Calculated properties

* Mg4Rh5Ir [P4/mmm]: r²SCAN magnetic moment 0.00 μB per atom
* Cr5Sb4 [I4/m]: r²SCAN magnetic moment 0.00 μB per atom
* CaLaCo4 [R3m]: r²SCAN magnetic moment 0.82 μB per atom
* Ti2CrB2 [P4/mbm]: r²SCAN magnetic moment 0.00 μB per atom